{"compound": "BiZnRbF6", "space_group": "P312", "method": "DFT (PBEsol)", "Voigt–Reuss–Hill shear modulus [GPa]": 9.37, "VRH-averaged elastic modulus E [GPa]": 25.17, "elastic stiffness constant C11 [GPa]": 55.16, "elastic stiffness constant C12 [GPa]": 38.05, "elastic stiffness constant C13 [GPa]": 16.92}
{"compound": "Ni3Hf5", "space_group": "P4/mmm", "method": "HSEsol+SOC", "calculated electronic band gap [eV]": 0.0}